First-principles data

the gas-phase ion-pair formation e⁻ + CF3C≡CF → C3F3⁺ + F⁻ + e⁻ (parent molecule: tetrafluoropropyne) was studied in B2GP-PLYP-D3(BJ)//ωB97X-D3(BJ) (remark: not checked against measurements), where its thermochemical threshold energy at 0 K equals 9.58 eV.
Within B2GP-PLYP-D3(BJ)//ωB97X-D3(BJ), the gas-phase ion-pair formation e⁻ + GeCl3(SMe) → GeCl3⁻ + SMe⁺ + e⁻ (remark: not checked against measurements) is found to have a thermochemical threshold energy at 0 K of 8.40 eV.